{"formula": "rhombohedral lanthanum aluminum oxide", "case": "La-site Ta (Ta_La)", "xc": "HSE06", "d_NN(Ta–O) at q = +2 [Å]": 2.00, "off-center displacement of Ta (charge state +2) [Å]": 0.59, "d_NN(Ta–O) at q = +1 [Å]": 2.07, "off-center displacement of Ta (charge state +1) [Å]": 0.83, "d_NN(Ta–O) at q = 0 [Å]": 2.09, "off-center displacement of Ta (charge state 0) [Å]": 0.81}
{"formula": "Cl-terminated Si0.5Ge0.5(100)-(2×1) with one Cl per dimer atom", "case": "etch step (*Ge)(*Si)GeCl2 + HCl(g) → (*Ge)GeCl3 + *SiH (HCl breaking the Ge-Si back bond; once the site has reacted with 1 HCl), at the Ge that loses its 2.41 Å bond, starting from Cl at 2.17 and 2.18 Å, Si at 2.41 Å and Ge at 2.45 Å, 1.22 nm² surface cell", "xc": "RPBE//r2SCAN+rVV10", "remark": "not checked against measurements; includes the strain of a crowded layer; one random arrangement of the alloy", "pre-reaction adsorption energy (negative = favorable) [eV]": 0.07, "reaction energy from separated reactants to product [eV]": 0.27}
{"formula": "4H-silicon carbide", "case": "Si-site Mg complexed with Si-site vanadium, 4H polytype, charge -2, spin 1/2, on the quasi-cubic site of Si and the quasi-cubic site of Si, about C1 symmetry, nucleus: Si with 4 C at 1.82 to 1.90 Å, 3.05 Å from the atom with the most spin", "xc": "PBEsol on HSE06 geometries", "remark": "the isotropic part lacks core polarization", "Si-29 contact hyperfine constant [MHz]": -38.9, "axial spin-dipolar term b of the ²⁹Si A-tensor (A∥ = a_iso + 2b) [MHz]": -1.19}
{"formula": "a free-standing (111) film of 5 cation layers cut from rhombohedral (R3) HfO2", "case": "indexed on a 5.1 × 5.1 × 5.1 Å cell, with 1 HF taken up on each face per 44 Å² cell, faces named by its polarization as cut", "xc": "r2SCAN+rVV10", "remark": "not checked against measurements; the film left that phase as it relaxed, and what it became depends on the search", "average F–cation distance of μ_1-F at the +P surface [Å]": 1.94, "average Bader charge of μ1-F at the positive face of the polarization [e]": -0.72, "⟨d_M–O⟩ for μ_3-O at the positive polar surface [Å]": 2.15, "average Bader charge of O_3c on the P+ surface [e]": -1.32, "⟨d_M–O⟩ for μ_4-O at the positive polar surface [Å]": 2.21, "average Bader charge of O_4c on the P+ surface [e]": -1.34}
{"formula": "amorphous Al2O3 with 7.2 F per nm²", "case": "surface O atom (bonded to 3 Al; 3.7 Å below the adsorbate-free surface's top heavy atom) beside intact adsorbed GaEt3, coverage 0.90 per nm²", "xc": "r2SCAN on r2SCAN+rVV10 geometries", "remark": "one small patch, and a learned potential made the glass; the surface is metastable, as it has a lower form; a bond of the surface opens", "Q_Bader of O (ground state) [e]": -1.66, "net Bader charge of the core-ionized oxygen atom, core-hole charge included [e]": -0.95}
{"formula": "clean RuO2(110) surface", "case": "ordered monolayer of the phosphonic acid C6H7O3P (R-PO(OH)2 → RPO3H* + H*, R = phenyl, H* on a surface anion), 2.55 molecules/nm², 1 per cell", "xc": "rev-vdW-DF2", "remark": "not checked against measurements; r2SCAN+rVV10's magnetism here may be an artefact", "work function Φ of the uncoated substrate [eV]": 5.68}
{"formula": "W(110) (clean surface)", "case": "Ta atom (in C8H24N4Ta; bonded to 4 N, and to W of the surface) of the adsorbed product of the step Ta(NMe2)5 → Ta(NMe2)4* + NMe2*, 0.88 nm⁻² coverage", "xc": "r2SCAN ΔSCF on r2SCAN+rVV10 geometries", "remark": "not checked against measurements; the product may have lower forms; less sure for a transition metal in a compound", "core-level Ta 4f7/2 binding-energy shift (relative to Ta bonded to 5 N in gaseous Ta(NMe2)5, after adding the adsorbate-free surface's work function) [eV]": -0.56, "initial-state part of the Ta 4f7/2 shift (relative to Ta bonded to 5 N in gaseous Ta(NMe2)5, after adding the adsorbate-free surface's work function) [eV]": 1.93, "final-state (screening) part of the Ta 4f7/2 shift (relative to Ta bonded to 5 N in gaseous Ta(NMe2)5, after adding the adsorbate-free surface's work function) [eV]": -2.49}
{"formula": "the gas-phase oxidative addition Ir(acac)(CO)2 + H2S → IrH(acac)(SH)(CO)2", "case": "acac: acetylacetonate", "xc": "PBE0-D3(BJ)//ωB97X-D3(BJ)", "remark": "the same calculation in ωB97M-V missed its lab check on transition metals' reaction enthalpies", "Δ_rH(298 K) [kJ mol⁻¹]": -21.5}